Task: estimate the HSEsol result for Cu2O [P43212, No. 96] (remark: doubtful: it includes the strain energy of another functional's geometry).
Answer: energy relative to the Pn-3m structure 143.7 meV/atom